Computed values

Within transition-state theory on rev-vdW-DF2//r2SCAN+rVV10, MoCl5 adsorbed on α-cristobalite SiO2(101) with 4.9 OCH3 per nm² (1.63 nm² cell) (remark: not checked against measurements) is found to have an Arrhenius desorption activation energy of the intact molecule at 250 °C of 0.50 eV, a log10 of the rate coefficient for molecular desorption in s⁻¹ at 150 °C of 11.7 and a log10 of the rate coefficient for molecular desorption in s⁻¹ at 250 °C of 12.8. Within transition-state theory on r2SCAN+rVV10, the reaction LaCp3 → C15H14La* + H* (by C-H scission, on the surface's metal atoms; LaCp3 = tris(cyclopentadienyl)lanthanum) at a full inhibitor layer of aniline (bound by aniline → C6H6N* + ½ H2; 4.5 per nm²), less one molecule per cell, on TiN(100) (clean surface) (10 Pa gas pressure, 1.78 nm² cell) (remark: not checked against measurements; with estimated vibrations) is found to have an Arrhenius Ea of the reaction from the adsorbed state at 250 °C of 0.83 eV, a log₁₀ of the Arrhenius prefactor for the surface reaction starting from the adsorbed state, in s⁻¹, at 250 °C of 12.7, a log k (base 10, k in s⁻¹) for the surface reaction from the adsorbed state at 250 °C of 4.7 and a log10 of the reaction probability per surface collision at 250 °C of -4.9. Within r2SCAN+rVV10, the reaction Hf(NMe2)4 → Hf(NMe2)3* + NMe2* (Hf(NMe2)4 = tetrakis(dimethylamido)hafnium) at a full inhibitor layer of (dimethylamino)trimethylsilane (bound by SiMe3(NMe2) → SiC5H14N* + ½ H2; 2.2 per nm²) on Ru (10-10), bare (0.92 nm² surface unit cell) (remark: not checked against measurements; an unconfirmed saddle; crowded by its periodic images; its electronic state is in doubt; r2SCAN+rVV10's magnetism here may be an artefact; the inhibitors move aside, over an unknown barrier) is found to have an activation energy from the adsorbed state of 2.24 eV. Within transition-state theory on optB88-vdW//r2SCAN+rVV10, the reaction Ru(tmm)(CO)3 → Ru(tmm)(CO)2* + CO* (Ru(tmm)(CO)3 = tricarbonyl(trimethylenemethane)ruthenium) at a full inhibitor layer of isopropanol (bound by iPrOH → C3H7O* + ½ H2; 3.4 per nm²), less one molecule per cell, on Cu (111), bare (10 Pa gas pressure, 1.48 nm² cell) (remark: not checked against measurements; from a constrained structure, not a true saddle; the inhibitors move aside, over an unknown barrier; the product can fall back, so it assumes a further step that takes 1 s; the top may be a constrained point on the way into the layer; with estimated vibrations) is found to have a log10(r_net / s⁻¹) per site at 150 °C, competing reactions neglected of -7.6, a log10(r_net / s⁻¹) per site at 250 °C, competing reactions neglected of -8.6 and a log10(r_net / s⁻¹) per site at 350 °C, competing reactions neglected of -9.4. The reaction Hf(NMe2)4 → HfC8H24N4(H)* (in which the surface's O-H bond parts, with what it took from the surface in brackets; Hf(NMe2)4 = tetrakis(dimethylamido)hafnium) at a full inhibitor layer of octylphosphonic acid (bound by OctPO3H2 + OH* → PC8H17O3* + H* + H2O; 5.0 per nm²), less one molecule per cell, on amorphous HfO2 with 6.7 OH per nm² (1.19 nm² cell) was studied in rev-vdW-DF2//r2SCAN+rVV10 (remark: not checked against measurements; from a constrained structure, not a true saddle; one patch of a glass that a learned potential made; the reference layer relaxed to a lower form), where its transition-state energy relative to the separated reactants equals 3.27 eV and its activation energy from the adsorbed state equals 3.94 eV. Within transition-state theory on rev-vdW-DF2//r2SCAN+rVV10, the reaction O-H* + MoO2Cl2 → O-MoO2Cl* + HCl at a full inhibitor layer of butylsilane (bound by SiH3(nBu) + H* → SiC4H11* + H2; 2.7 per nm²), less one molecule per cell, on amorphous Al2O3 with 7.2×10¹⁴ OH/cm² (10 Pa gas pressure, 1.11 nm² cell) (remark: not checked against measurements; a higher saddle may lie on the way; an unconfirmed saddle; one patch of a glass that a learned potential made; the separated products may be too high; the slab has a lower form; with estimated vibrations) is found to have a log10(r_net / s⁻¹) per site at 250 °C, competing reactions neglected of 0.9, a log10(r_net / s⁻¹) per site at 400 °C, competing reactions neglected of 0.4 and a log10(r_net / s⁻¹) per site at 550 °C, competing reactions neglected of 0.2. The reaction C3H9Si* + H2O → C3H10OSi + H* at a full inhibitor layer of (dimethylamino)trimethylsilane (bound by SiMe3(NMe2) + H* → SiC3H9* + C2H7N; 2.5 per nm²) on disordered RuO2 on Ru(0001) with an OH density of 3.8 nm⁻² (ruthenium native-oxide model) (1.57 nm² surface unit cell) was studied in r2SCAN+rVV10 (remark: one patch of a glass that a learned potential made), where its length of the new H-O bond in the product equals 0.97 Å. Within r2SCAN+rVV10, the reaction O-[C3H9Si]* + MoO2Cl2 → O-MoOCl2(O[C3H9Si])* at a full inhibitor layer of (dimethylamino)trimethylsilane (bound by SiMe3(NMe2) + H* → SiC3H9* + C2H7N; 2.8 per nm²) on (0001) facet of wurtzite-type ZnO bearing 5.6 bridging hydroxyl (OH) groups per square nanometer (1.44 nm² surface unit cell) (remark: not checked against measurements; other bonds change too; the polar slab has an unscreened field) is found to have an E(adsorbed products) − E(separated reactants) of -1.45 eV. Within transition-state theory on r2SCAN+rVV10, the reaction [C2H5S]* + Mo(CO)6 → [C2H5S]Mo(CO)5* + CO at a full inhibitor layer of diethyl sulfide (bound by Et2S → C2H5S* + C2H5*; 2.6 per nm²) on Mo (110), bare (10 Pa gas pressure, 1.54 nm² cell) (remark: not checked against measurements; with estimated vibrations) is found to have an Arrhenius activation energy of the gaseous product's desorption step, 250 °C of 1.11 eV, a log10 A (s⁻¹) for desorption of the gaseous product at 250 °C of 19.0 and a log10 k_des (k_des in s⁻¹) for the gaseous product at 250 °C of 8.3. MoCl5 adsorbed on a full inhibitor layer of acetic acid (bound by AcOH + OH* → C2H3O2* + H2O; 4.1 per nm²) on amorphous MoO3 with 4.1 × 10¹⁴ OH/cm² (model of Mo native oxide) (10 Pa gas pressure, 1.46 nm² cell) was studied in transition-state theory on r2SCAN+rVV10 (remark: not checked against measurements; a structure isn't fully relaxed; one patch of a glass that a learned potential made; the reference layer relaxed to a lower form; with estimated vibrations), where its log10 of the equilibrium fractional coverage by the intact molecule at 400 °C, ignoring reactions equals -6.4. The reaction MoO2(acac)2 → MoO2(acac)* + acac* (MoO2(acac)2 = bis(acetylacetonato)dioxomolybdenum) on bare Pt(111) (1.67 nm² cell) was studied in RPBE//r2SCAN+rVV10 (remark: not checked against measurements; a structure isn't fully relaxed; its electronic state is in doubt), where its E(adsorbed products) − E(separated reactants) equals 1.55 eV. Within r2SCAN+rVV10, the reaction MoF6 → MoF5* + F* on adsorbate-free (111) surface of CoSi2 whose outermost trilayer is Si-Co-Si (1.10 nm² surface unit cell) (remark: this method missed its lab check on barriers; a higher saddle may lie on the way; a lower path may exist; a structure isn't fully relaxed; other bonds change too; the saddle covers only part of the step; the saddle may be that of another motion) is found to have a transition-state energy relative to the separated reactants of -2.24 eV. Within optB88-vdW//r2SCAN+rVV10, the reaction Hf(NMe2)4 → Hf(NMe2)3* + NMe2* (Hf(NMe2)4 = tetrakis(dimethylamido)hafnium) at a full inhibitor layer of octylphosphonic acid (bound by OctPO3H2 → PC8H18O3* + ½ H2; 5.4 per nm²), less one molecule per cell, on W (110), bare (1.48 nm² surface unit cell) (remark: not checked against measurements; a surface atom is drawn up, over an unknown barrier; from a constrained structure, not a true saddle; the inhibitors move aside, over an unknown barrier; the reference layer relaxed to a lower form) is found to have a transition-state energy relative to the separated reactants of 9.28 eV, an activation energy from the adsorbed state of 10.02 eV and a change in transition-state energy on inhibition, inhibited minus uninhibited, most favourable site on each surface of 12.25 eV. Within transition-state theory on r2SCAN+rVV10, the reaction Ru(tmm)(CO)3 → Ru(tmm)(CO)2* + CO* (Ru(tmm)(CO)3 = tricarbonyl(trimethylenemethane)ruthenium) at a full inhibitor layer of butanal (bound by butanal → C4H7O* + ½ H2; 6.1 per nm²), less one molecule per cell, on Co (0001), bare (10 Pa gas pressure, 1.47 nm² cell) (remark: not checked against measurements; from a constrained structure, not a true saddle; the inhibitors move aside, over an unknown barrier; the reference layer relaxed to a lower form; the top may be a constrained point on the way into the layer; with estimated vibrations) is found to have a log₁₀ of the Arrhenius prefactor for the surface reaction starting from the adsorbed state, in s⁻¹, at 250 °C of 12.1 and a log k (base 10, k in s⁻¹) for the surface reaction from the adsorbed state at 250 °C of -9.8. The reaction Ru(dmbd)(CO)3 → Ru(dmbd)(CO)2* + CO* (Ru(dmbd)(CO)3 = tricarbonyl(2,3-dimethylbutadiene)ruthenium) on NiAl(110) (clean surface) (10 Pa gas pressure, 0.92 nm² cell) was studied in transition-state theory on r2SCAN+rVV10 (remark: this method missed its lab check on sticking probabilities; a higher saddle may lie on the way; the adsorbed molecule has a nearly broken bond), where its Arrhenius Ea of the reaction from the adsorbed state at 250 °C equals 0.00 eV, its log₁₀ of the Arrhenius prefactor for the surface reaction starting from the adsorbed state, in s⁻¹, at 250 °C equals 12.5, its log k (base 10, k in s⁻¹) for the surface reaction from the adsorbed state at 250 °C equals 12.5 and its lg(rf / s⁻¹) per site, reverse reaction excluded, T = 250 °C equals 4.1. Within HSE06-D3(BJ)//r2SCAN+rVV10, the reaction MoH2(C5H5)* + H2 → MoH3* + CpH on Si(100)-(2×1), with one H on each dimer atom, carrying the product of Si-H* + MoCp2H2 → Si-MoH2(C5H5)* + CpH (1.18 nm² surface unit cell) (remark: not checked against measurements; a barrierless path may exist; a higher saddle may lie on the way; the precursor's own reaction is doubtful; the saddle covers only part of the step) is found to have an activation energy from the adsorbed state of 1.46 eV and a transition-state energy relative to the separated reactants of 1.40 eV.